Calculated properties

r2SCAN+rVV10 predicts that methoxo(methyl)bis(methylcyclopentadienyl)hafnium adsorbed on TiN(111), with a full layer of O in the places of the next N, and H on one O in three (1.62 nm² cell) has a Δμz of the cell on adsorption, with z along the outward normal and positive meaning positive end outward of 0.12 e Å, a ΔΦ of -0.13 eV, a zero-point energy correction to the adsorption energy of 0.05 eV and an entropy change upon adsorption within the harmonic approximation, T = 250 °C, p = 1 bar of -231 J/(mol K).
r2SCAN+rVV10 gives bis(ethylcyclopentadienyl)ruthenium adsorbed on amorphous Al2O3 with a surface F density of 7.2 nm⁻² (A = 1.11 nm² per cell) (remark: one patch of a glass that a learned potential made; the slab has a lower form) a Δμz of the cell on adsorption, with z along the outward normal and positive meaning positive end outward of 0.66 e Å, a zero-point energy correction to the adsorption energy of 0.03 eV and an entropy change upon adsorption within the harmonic approximation, T = 250 °C, p = 1 bar of -186 J/(mol K).
r2SCAN+rVV10 gives bis(ethylbenzene)molybdenum adsorbed on H-terminated 4H-SiC(0001) (one H per surface Si atom) (A = 0.98 nm² per cell) (remark: crowded by its periodic images; on the hexagonally stacked one of this polytype's two terraces) a Δμz of the cell on adsorption, with z along the outward normal and positive meaning positive end outward of 0.19 e Å, a zero-point energy correction to the adsorption energy of 0.00 eV and an entropy change upon adsorption within the harmonic approximation, T = 250 °C, p = 1 bar of -187 J/(mol K).
r2SCAN+rVV10 gives MoCl5 adsorbed on amine-functionalized monoclinic HfO2(001) bearing 3.8 bridging NH2 and 3.8 bridging OH groups per square nanometer (A = 1.06 nm² per cell) (remark: the adsorbed molecule has a nearly broken bond; the slab has a lower form) a Δμz of the cell on adsorption, with z along the outward normal and positive meaning positive end outward of -0.86 e Å, a zero-point energy correction to the adsorption energy of 0.05 eV and an entropy change upon adsorption within the harmonic approximation, T = 250 °C, p = 1 bar of -205 J/(mol K).
r2SCAN+rVV10 gives H2 adsorbed on a full inhibitor layer of butyltrihydroxysilane (bound by Si(nBu)(OH)3 → SiC4H11O3* + ½ H2; 5.1 per nm²) on bare Ru(0001) (1.57 nm² cell) a Δμz of the cell on adsorption, with z along the outward normal and positive meaning positive end outward of -0.02 e Å, a ΔΦ of 0.01 eV, a zero-point energy correction to the adsorption energy of 0.15 eV and an entropy change upon adsorption within the harmonic approximation, T = 250 °C, p = 1 bar of -123 J/(mol K).
r2SCAN+rVV10 gives H2 adsorbed on Cu2O(100) with 5.6 bridging OH per nm² (a model of copper's native oxide), carrying the product of O-H* + RuCpEt(CO)2 → O-RuEt(CO)2* + CpH (A = 1.43 nm² per cell) (remark: the precursor's own reaction is doubtful) a Δμz of the cell on adsorption, with z along the outward normal and positive meaning positive end outward of 0.06 e Å, a zero-point energy correction to the adsorption energy of 0.05 eV and an entropy change upon adsorption within the harmonic approximation, T = 250 °C, p = 1 bar of -71 J/(mol K).
r2SCAN+rVV10 gives H2 adsorbed on methylated amorphous SiO2 (a model of SiOCH), with 2.8 Si-CH3 and 1.4 OH per nm², carrying the product of O-H* + Mo(MeCp)(CO)2(NO) → O-Mo(CO)2(NO)* + MeCpH (A = 1.45 nm² per cell) (remark: one patch of a glass that a learned potential made; the slab may have a lower form) a Δμz of the cell on adsorption, with z along the outward normal and positive meaning positive end outward of 0.29 e Å, a zero-point energy correction to the adsorption energy of 0.11 eV and an entropy change upon adsorption within the harmonic approximation, T = 250 °C, p = 1 bar of -102 J/(mol K).
r2SCAN+rVV10 predicts that H2 adsorbed on a full inhibitor layer of butylphosphonic acid (bound by BuPO3H2 + OH* → PC4H10O3* + H2O; 1.4 per nm²) on a-WO3 surface (4.1 OH nm⁻²) representing the native oxide of tungsten (A = 1.46 nm² per cell) (remark: one patch of a glass that a learned potential made) has a Δμz of the cell on adsorption, with z along the outward normal and positive meaning positive end outward of 0.00 e Å, a zero-point energy correction to the adsorption energy of 0.07 eV and an entropy change upon adsorption within the harmonic approximation, T = 250 °C, p = 1 bar of -83 J/(mol K).